Relaxed structures from a DFT study of MoOCl4 adsorbed on Mo(321) precovered with 7.2 CH3 per nm²

They can include metastable forms and reference structures, such as a clean host or a free molecule. Learned potentials proposed many of the starting structures, and made any amorphous part.

A slab (C8Cl4H24Mo67O), relaxed in rev-vdW-DF2 with the first 30 atoms held:
104
Lattice="9.9571 0 0 -1.9914 11.1768 0 0 0 25" pbc="T T F"
Mo 0 0 6
Mo 7.966 1.863 6
Mo 5.974 3.726 6
Mo 3.983 5.588 6
Mo 1.991 7.451 6
Mo 0 9.314 6
Mo 2.987 0.532 6.841
Mo 0.996 2.395 6.841
Mo 8.961 4.258 6.841
Mo 6.97 6.121 6.841
Mo 4.978 7.983 6.841
Mo 2.987 9.846 6.841
Mo 5.974 1.065 7.683
Mo 3.983 2.927 7.683
Mo 1.991 4.79 7.683
Mo 0 6.653 7.683
Mo 7.966 8.516 7.683
Mo 5.974 10.379 7.683
Mo 8.961 1.597 8.525
Mo 6.97 3.46 8.525
Mo 4.978 5.322 8.525
Mo 2.987 7.185 8.525
Mo 0.996 9.048 8.525
Mo -0.996 10.911 8.525
Mo 3.983 0.266 9.366
Mo 1.991 2.129 9.366
Mo 0 3.992 9.366
Mo 7.966 5.854 9.366
Mo 5.974 7.717 9.366
Mo 3.983 9.58 9.366
Mo 6.994 0.796 10.201
Mo 4.993 2.666 10.229
Mo 3.004 4.524 10.232
Mo 1.011 6.375 10.188
Mo -0.993 8.27 10.214
Mo 6.977 10.13 10.228
Mo 0.027 1.326 11.049
Mo 2.029 8.754 11.021
Mo 0.03 10.629 11.036
Mo 7.99 3.172 11.088
Mo 5.999 5.049 11.058
Mo 4.018 6.887 11.071
Mo 4.999 0.002 11.889
Mo 3.026 1.856 11.88
Mo 1.008 3.731 11.879
Mo -0.971 5.613 11.872
Mo 6.984 7.448 11.881
Mo 5.004 9.333 11.916
Mo 6.002 2.297 12.74
Mo 0.072 7.968 12.664
Mo 3.989 4.157 12.841
Mo 1.994 6.075 12.818
Mo 8.026 9.726 12.824
Mo 7.973 0.464 12.861
Mo 0.989 1.133 13.403
Mo 2.996 8.614 13.417
Mo 8.972 2.952 13.512
Mo 6.856 4.784 13.526
Mo 1.038 10.351 13.473
Mo 4.924 6.753 13.577
Mo 3.856 1.458 14.322
Mo -0.058 5.366 14.288
Mo 7.95 7.253 14.307
Mo 1.83 3.451 14.382
Mo 5.793 8.937 14.447
O 5.013 4.935 14.534
Mo 3.995 10.886 14.476
H -1.41 10.21 14.746
H 2.237 6.07 14.844
H 8.452 0.319 14.876
C 9.163 1.217 14.912
C 3.031 6.899 14.896
C 7.913 9.38 15.215
H 0.191 0.778 15.27
Mo 5.533 3.151 15.407
H 2.497 7.776 15.356
Cl 7.864 3.837 15.602
H 0.824 9.877 15.579
H 3.674 6.499 15.698
H 8.812 1.709 15.829
H 0.109 8.081 15.789
H 7.107 9.914 15.788
C 0.994 10.978 15.752
C -0.232 7.047 15.909
H -1.395 9.03 16.024
H 0.734 6.527 16.059
H 7.19 6.518 16.102
C 6.355 7.278 16.07
H 2.07 0.181 16.233
Cl 3.304 2.801 16.315
C 0.816 4.2 16.267
H 5.518 6.62 16.333
C 4.469 9.405 16.29
H 3.448 9.844 16.38
H -0.13 4.697 16.536
H 4.285 8.352 16.522
H 1.789 10.99 16.513
Cl 6.267 1.132 16.562
H 0.665 3.161 16.623
H 1.579 4.68 16.901
H -0.764 6.931 16.868
H 6.55 7.934 16.933
H 5.057 9.845 17.11
Cl 5.678 4.276 17.606

A slab (C8Cl4H24Mo67O), relaxed in rev-vdW-DF2 with the first 30 atoms held:
104
Lattice="9.9571 0 0 -1.9914 11.1768 0 0 0 25" pbc="T T F"
Mo 0 0 6
Mo 7.966 1.863 6
Mo 5.974 3.726 6
Mo 3.983 5.588 6
Mo 1.991 7.451 6
Mo 0 9.314 6
Mo 2.987 0.532 6.841
Mo 0.996 2.395 6.841
Mo 8.961 4.258 6.841
Mo 6.97 6.121 6.841
Mo 4.978 7.983 6.841
Mo 2.987 9.846 6.841
Mo 5.974 1.065 7.683
Mo 3.983 2.927 7.683
Mo 1.991 4.79 7.683
Mo 0 6.653 7.683
Mo 7.966 8.516 7.683
Mo 5.974 10.379 7.683
Mo 8.961 1.597 8.525
Mo 6.97 3.46 8.525
Mo 4.978 5.322 8.525
Mo 2.987 7.185 8.525
Mo 0.996 9.048 8.525
Mo -0.996 10.911 8.525
Mo 3.983 0.266 9.366
Mo 1.991 2.129 9.366
Mo 0 3.992 9.366
Mo 7.966 5.854 9.366
Mo 5.974 7.717 9.366
Mo 3.983 9.58 9.366
Mo 6.994 0.796 10.201
Mo 4.993 2.666 10.228
Mo 3.004 4.524 10.232
Mo 1.011 6.375 10.189
Mo -0.993 8.27 10.214
Mo 6.977 10.13 10.228
Mo 0.027 1.325 11.049
Mo 2.029 8.754 11.021
Mo 0.03 10.629 11.036
Mo 7.99 3.172 11.087
Mo 5.999 5.049 11.058
Mo 4.018 6.887 11.072
Mo 4.998 0.002 11.889
Mo 3.026 1.856 11.88
Mo 1.007 3.731 11.878
Mo -0.972 5.613 11.872
Mo 6.983 7.448 11.882
Mo 5.003 9.334 11.915
Mo 6.002 2.296 12.74
Mo 0.072 7.968 12.665
Mo 3.988 4.157 12.84
Mo 1.993 6.074 12.818
Mo 8.025 9.726 12.823
Mo 7.972 0.464 12.862
Mo 0.988 1.133 13.403
Mo 2.996 8.614 13.418
Mo 8.971 2.952 13.511
Mo 6.856 4.785 13.526
Mo 1.038 10.351 13.473
Mo 4.924 6.754 13.578
Mo 3.854 1.459 14.321
Mo -0.059 5.365 14.288
Mo 7.95 7.253 14.309
Mo 1.828 3.451 14.383
Mo 5.795 8.938 14.448
O 5.013 4.937 14.534
Mo 3.993 10.885 14.475
H -1.409 10.21 14.748
H 2.24 6.07 14.847
H 8.45 0.317 14.874
C 9.161 1.217 14.911
C 3.03 6.901 14.898
C 7.913 9.381 15.216
H 0.189 0.778 15.269
Mo 5.531 3.152 15.404
H 2.496 7.775 15.362
Cl 7.862 3.835 15.599
H 0.813 9.88 15.577
H 3.68 6.502 15.696
H 8.808 1.706 15.829
H 0.108 8.078 15.794
H 7.107 9.916 15.789
C 0.988 10.981 15.751
C -0.231 7.043 15.912
H -1.397 9.027 16.025
H 0.736 6.523 16.061
H 7.188 6.519 16.105
C 6.354 7.28 16.07
H 2.065 0.186 16.231
Cl 3.302 2.801 16.315
C 0.812 4.196 16.268
H 5.515 6.625 16.333
C 4.468 9.407 16.29
H 3.447 9.844 16.379
H -0.135 4.692 16.536
H 4.287 8.354 16.526
H 1.782 10.988 16.514
Cl 6.262 1.131 16.561
H 0.662 3.156 16.62
H 1.574 4.674 16.904
H -0.762 6.924 16.872
H 6.549 7.939 16.932
H 5.055 9.851 17.109
Cl 5.678 4.273 17.605

A slab (C8Cl4H24Mo67O), relaxed in rev-vdW-DF2 with the first 30 atoms held:
104
Lattice="9.9571 0 0 -1.9914 11.1768 0 0 0 25" pbc="T T F"
Mo 0 0 6
Mo 7.966 1.863 6
Mo 5.974 3.726 6
Mo 3.983 5.588 6
Mo 1.991 7.451 6
Mo 0 9.314 6
Mo 2.987 0.532 6.841
Mo 0.996 2.395 6.841
Mo 8.961 4.258 6.841
Mo 6.97 6.121 6.841
Mo 4.978 7.983 6.841
Mo 2.987 9.846 6.841
Mo 5.974 1.065 7.683
Mo 3.983 2.927 7.683
Mo 1.991 4.79 7.683
Mo 0 6.653 7.683
Mo 7.966 8.516 7.683
Mo 5.974 10.379 7.683
Mo 8.961 1.597 8.525
Mo 6.97 3.46 8.525
Mo 4.978 5.322 8.525
Mo 2.987 7.185 8.525
Mo 0.996 9.048 8.525
Mo -0.996 10.911 8.525
Mo 3.983 0.266 9.366
Mo 1.991 2.129 9.366
Mo 0 3.992 9.366
Mo 7.966 5.854 9.366
Mo 5.974 7.717 9.366
Mo 3.983 9.58 9.366
Mo 6.981 0.822 10.193
Mo 4.98 2.673 10.248
Mo 3.004 4.518 10.212
Mo 1.007 6.403 10.222
Mo -0.98 8.244 10.189
Mo 6.985 10.134 10.204
Mo 0.052 10.61 11.046
Mo 0.035 1.339 11.051
Mo 7.99 3.187 11.073
Mo 5.989 5.052 11.054
Mo 4.021 6.903 11.097
Mo 2.03 8.779 11.053
Mo 5.006 9.369 11.822
Mo 2.996 1.855 11.916
Mo 1.013 3.729 11.877
Mo 8.961 5.578 11.864
Mo 7.006 7.46 11.861
Mo 2.96 11.165 11.928
Mo 7.929 0.495 12.732
Mo 1.966 6.044 12.671
Mo 7.985 9.829 12.679
Mo 5.974 2.314 12.753
Mo 0 7.951 12.776
Mo 3.962 4.207 12.895
Mo 0.983 1.067 13.4
Mo 6.924 4.794 13.522
Mo 5.009 6.883 13.531
Mo 8.991 2.903 13.584
Mo 3.084 8.585 13.583
Mo 1.011 10.316 13.55
Mo -0.139 5.301 14.318
Mo 7.907 7.235 14.311
Mo 6.03 9.122 14.325
Mo 1.9 3.6 14.378
Mo 4.098 10.899 14.394
Mo 3.808 1.456 14.47
O 5.075 5.124 14.458
H 0.219 7.77 14.765
C 1.156 8.442 14.857
H 1.892 7.611 14.976
C 9.689 1.495 15.333
H 0.381 0.582 15.355
Mo 5.255 3.387 15.378
C 3.934 7.289 15.534
H -0.072 10.353 15.54
H 8.714 1.085 15.632
Cl 7.66 3.493 15.596
H 3.335 6.39 15.673
H -1.13 8.87 15.843
H 7.54 10.023 15.842
C 0.687 11.114 15.803
H 1.032 8.826 15.88
C 7.731 8.932 15.893
H 0.1 2.152 16.142
C 1.36 5.075 16.064
H 1.016 6.129 16.078
H 4.886 7.089 16.055
H 3.475 8.114 16.088
C 8.653 6.239 16.222
H 2.424 5.176 16.309
C 5.067 9.933 16.285
H 2.082 0.658 16.369
Cl 5.573 1.17 16.394
Cl 3.04 2.821 16.434
H 7.548 6.304 16.388
H 1.4 10.654 16.504
H 5.451 8.944 16.582
H 8.882 5.263 16.663
H 4.029 9.908 16.661
H -0.81 6.997 16.848
H 0.885 4.574 16.923
H 7.42 8.585 16.89
H 5.623 10.682 16.866
Cl 5.506 4.549 17.518

A slab (C8Cl4H24Mo67O), relaxed in rev-vdW-DF2 with the first 30 atoms held:
104
Lattice="9.9571 0 0 -1.9914 11.1768 0 0 0 25" pbc="T T F"
Mo 0 0 6
Mo 7.966 1.863 6
Mo 5.974 3.726 6
Mo 3.983 5.588 6
Mo 1.991 7.451 6
Mo 0 9.314 6
Mo 2.987 0.532 6.841
Mo 0.996 2.395 6.841
Mo 8.961 4.258 6.841
Mo 6.97 6.121 6.841
Mo 4.978 7.983 6.841
Mo 2.987 9.846 6.841
Mo 5.974 1.065 7.683
Mo 3.983 2.927 7.683
Mo 1.991 4.79 7.683
Mo 0 6.653 7.683
Mo 7.966 8.516 7.683
Mo 5.974 10.379 7.683
Mo 8.961 1.597 8.525
Mo 6.97 3.46 8.525
Mo 4.978 5.322 8.525
Mo 2.987 7.185 8.525
Mo 0.996 9.048 8.525
Mo -0.996 10.911 8.525
Mo 3.983 0.266 9.366
Mo 1.991 2.129 9.366
Mo 0 3.992 9.366
Mo 7.966 5.854 9.366
Mo 5.974 7.717 9.366
Mo 3.983 9.58 9.366
Mo 6.991 0.795 10.192
Mo 4.985 2.666 10.2
Mo 3.002 4.534 10.238
Mo 1.013 6.401 10.242
Mo -0.984 8.263 10.213
Mo 6.972 10.115 10.213
Mo 8.014 3.188 11.038
Mo 6.007 5.048 11.037
Mo 0.014 10.612 11.03
Mo 0.036 1.299 11.052
Mo 4.014 6.899 11.101
Mo 2.029 8.751 11.081
Mo -0.932 5.599 11.848
Mo 4.968 0.013 11.906
Mo 2.995 1.88 11.885
Mo 1.036 3.73 11.884
Mo 7.005 7.465 11.877
Mo 5.005 9.326 11.888
Mo 7.933 0.467 12.748
Mo 5.984 2.318 12.653
Mo 4.016 4.113 12.829
Mo 0.015 7.924 12.815
Mo 7.967 9.78 12.815
Mo 2.001 6.007 12.864
Mo 0.944 1.075 13.437
Mo 8.921 2.935 13.447
Mo 1.024 10.486 13.393
Mo 7.015 4.823 13.46
Mo 4.931 6.73 13.511
Mo 2.971 8.579 13.534
Mo 7.899 7.032 14.346
Mo 1.782 3.382 14.399
Mo -0.126 5.236 14.38
Mo 5.863 9.025 14.37
Mo 3.975 10.953 14.381
O 5.248 4.934 14.464
Mo 3.635 1.514 14.628
H 0.161 8.095 14.807
C 1.008 8.863 14.848
H 2.271 6.047 14.959
C 3.127 6.809 14.989
C 7.895 10.363 15.004
Mo 5.707 3.129 15.202
H 0.08 0.275 15.256
Cl 7.936 1.73 15.32
H 0.517 9.791 15.258
H 3.936 6.192 15.427
H -1.325 9.822 15.614
H 6.932 10.269 15.602
H 1.577 8.528 15.721
H 2.863 7.461 15.832
C 6.531 7.51 16.118
C 0.455 3.871 16.193
H 7.021 6.498 16.194
C -0.585 6.566 16.209
C 4.565 9.628 16.224
H 0.686 2.789 16.332
Cl 3.507 3.745 16.266
H 3.493 9.928 16.29
H 1.351 0.713 16.434
C 2.443 0.789 16.44
H -0.641 3.903 16.364
H 0.513 6.569 16.361
H 5.524 7.191 16.404
H -0.874 7.62 16.384
Cl 5.296 1.119 16.522
H 4.496 8.589 16.55
H 0.845 10.986 16.76
H 6.948 8.105 16.948
H 0.949 4.426 17.005
H -1.05 5.969 17.004
H 5.101 10.202 16.996
H 2.709 1.5 17.235
Cl 6.762 4.123 17.165

A slab (C8Cl4H24Mo67O), relaxed in rev-vdW-DF2 with the first 30 atoms held:
104
Lattice="9.9571 0 0 -1.9914 11.1768 0 0 0 25" pbc="T T F"
Mo 0 0 6
Mo 7.966 1.863 6
Mo 5.974 3.726 6
Mo 3.983 5.588 6
Mo 1.991 7.451 6
Mo 0 9.314 6
Mo 2.987 0.532 6.841
Mo 0.996 2.395 6.841
Mo 8.961 4.258 6.841
Mo 6.97 6.121 6.841
Mo 4.978 7.983 6.841
Mo 2.987 9.846 6.841
Mo 5.974 1.065 7.683
Mo 3.983 2.927 7.683
Mo 1.991 4.79 7.683
Mo 0 6.653 7.683
Mo 7.966 8.516 7.683
Mo 5.974 10.379 7.683
Mo 8.961 1.597 8.525
Mo 6.97 3.46 8.525
Mo 4.978 5.322 8.525
Mo 2.987 7.185 8.525
Mo 0.996 9.048 8.525
Mo -0.996 10.911 8.525
Mo 3.983 0.266 9.366
Mo 1.991 2.129 9.366
Mo 0 3.992 9.366
Mo 7.966 5.854 9.366
Mo 5.974 7.717 9.366
Mo 3.983 9.58 9.366
Mo 6.994 0.796 10.201
Mo 4.993 2.666 10.228
Mo 3.004 4.524 10.232
Mo 1.01 6.375 10.188
Mo -0.993 8.27 10.214
Mo 6.977 10.13 10.228
Mo 0.027 1.326 11.049
Mo 2.029 8.754 11.021
Mo 0.03 10.629 11.036
Mo 7.99 3.172 11.087
Mo 5.999 5.049 11.058
Mo 4.018 6.887 11.071
Mo 4.999 0.002 11.889
Mo 3.026 1.856 11.88
Mo 1.007 3.73 11.878
Mo -0.972 5.613 11.872
Mo 6.983 7.448 11.882
Mo 5.003 9.333 11.916
Mo 6.002 2.296 12.74
Mo 0.071 7.968 12.665
Mo 3.988 4.157 12.841
Mo 1.994 6.074 12.818
Mo 8.025 9.726 12.824
Mo 7.972 0.463 12.861
Mo 0.989 1.132 13.403
Mo 2.995 8.614 13.417
Mo 8.972 2.951 13.511
Mo 6.856 4.784 13.526
Mo 1.038 10.351 13.473
Mo 4.923 6.753 13.577
Mo 3.855 1.459 14.321
Mo -0.059 5.366 14.289
Mo 7.949 7.253 14.308
Mo 1.829 3.451 14.382
Mo 5.793 8.936 14.448
O 5.014 4.934 14.535
Mo 3.995 10.886 14.476
H -1.412 10.21 14.748
H 2.235 6.07 14.843
H 8.452 0.318 14.876
C 9.163 1.217 14.912
C 3.029 6.9 14.895
C 7.91 9.381 15.216
H 0.191 0.779 15.271
Mo 5.535 3.15 15.405
H 2.495 7.776 15.355
Cl 7.865 3.836 15.601
H 0.822 9.878 15.581
H 3.673 6.5 15.697
H 8.811 1.709 15.829
H 0.106 8.082 15.787
H 7.104 9.914 15.79
C 0.991 10.98 15.751
C -0.232 7.047 15.909
H -1.398 9.028 16.025
H 0.734 6.528 16.061
H 7.187 6.518 16.104
C 6.353 7.279 16.071
H 2.068 0.183 16.233
Cl 3.304 2.803 16.313
C 0.816 4.201 16.268
H 5.514 6.622 16.333
C 4.466 9.404 16.29
H 3.445 9.843 16.379
H -0.13 4.697 16.539
H 4.282 8.351 16.521
H 1.787 10.993 16.513
Cl 6.269 1.13 16.563
H 0.667 3.162 16.624
H 1.581 4.681 16.9
H -0.765 6.932 16.869
H 6.547 7.936 16.933
H 5.053 9.845 17.11
Cl 5.679 4.275 17.604

A slab (C8H24Mo66), relaxed in rev-vdW-DF2 with the first 30 atoms held:
98
Lattice="9.9571 0 0 -1.9914 11.1768 0 0 0 25" pbc="T T F"
Mo 0 0 6
Mo 7.966 1.863 6
Mo 5.974 3.726 6
Mo 3.983 5.588 6
Mo 1.991 7.451 6
Mo 0 9.314 6
Mo 2.987 0.532 6.841
Mo 0.996 2.395 6.841
Mo 8.961 4.258 6.841
Mo 6.97 6.121 6.841
Mo 4.978 7.983 6.841
Mo 2.987 9.846 6.841
Mo 5.974 1.065 7.683
Mo 3.983 2.927 7.683
Mo 1.991 4.79 7.683
Mo 0 6.653 7.683
Mo 7.966 8.516 7.683
Mo 5.974 10.379 7.683
Mo 8.961 1.597 8.525
Mo 6.97 3.46 8.525
Mo 4.978 5.322 8.525
Mo 2.987 7.185 8.525
Mo 0.996 9.048 8.525
Mo -0.996 10.911 8.525
Mo 3.983 0.266 9.366
Mo 1.991 2.129 9.366
Mo 0 3.992 9.366
Mo 7.966 5.854 9.366
Mo 5.974 7.717 9.366
Mo 3.983 9.58 9.366
Mo 6.994 0.8 10.227
Mo 5.008 2.663 10.214
Mo 2.999 4.543 10.216
Mo 1.005 6.389 10.212
Mo -0.989 8.266 10.235
Mo 6.981 10.124 10.221
Mo 0.023 10.62 11.042
Mo 0.035 1.307 11.066
Mo 8.003 3.175 11.059
Mo 6.016 5.043 11.059
Mo 4.02 6.909 11.063
Mo 2.029 8.755 11.051
Mo 4.99 0.006 11.841
Mo 3.039 1.85 11.851
Mo 1.015 3.738 11.889
Mo -0.99 5.622 11.899
Mo 6.981 7.466 11.894
Mo 5.022 9.322 11.928
Mo 4 4.189 12.733
Mo 7.97 0.476 12.845
Mo 5.978 2.344 12.78
Mo 1.977 6.082 12.814
Mo 0.044 7.923 12.755
Mo 7.989 9.75 12.857
Mo 0.995 1.142 13.443
Mo 8.939 3.036 13.467
Mo 6.946 4.784 13.453
Mo 4.955 6.642 13.458
Mo 3.023 8.565 13.473
Mo 1.048 10.386 13.454
Mo 3.946 1.561 14.229
Mo 1.992 3.39 14.225
Mo -0.106 5.289 14.4
Mo 7.882 7.144 14.393
Mo 5.934 8.992 14.444
Mo 3.927 10.78 14.371
H -1.229 10.236 14.679
C 9.117 1.363 14.948
C 3.072 6.832 14.904
H 2.224 6.086 14.967
H 8.398 0.515 15.062
C 8.032 9.455 15.204
H 3.911 6.262 15.382
H 0.106 1.036 15.466
H 8.708 2.19 15.581
H 2.782 7.654 15.606
H -1.141 8.765 15.591
H 0.926 10.267 15.655
C 1.73 11.056 15.748
H 7.696 10.026 16.087
C 1.025 4.1 16.166
H 6.45 6.333 16.211
C 6.189 7.413 16.197
H 3.242 0.689 16.35
H 1.682 3.181 16.296
C -0.768 6.384 16.295
C 4.887 10.218 16.32
H 5.111 7.422 16.41
H 2.479 10.589 16.408
H 0.273 6.668 16.537
H 6.849 0.111 16.624
H 0.083 3.777 16.635
H 5.893 9.883 16.623
H 8.597 7.24 16.654
H 1.497 4.856 16.814
H 8.876 5.553 16.946
H 4.189 9.654 16.959
H 6.689 7.887 17.059
